Formula  Space group  System  Functional  Result
GeSb2Te4  C2/m  (001) surface  r²SCAN+rVV10  γ$_{surf}$ 0.23 J/m^2
Al$_3$Ca  P6$_3$/mmc  -  r²SCAN, for the best-conducting or the mean polarisation  lowest plasmon energy (best-conducting or mean polarization) 13.68 eV